Simulation summary

1. Ba₃Cd₂Sb₄ (barium cadmium antimonide) (space group C2/m, #12): r2SCAN ΔH_f -0.97 eV/atom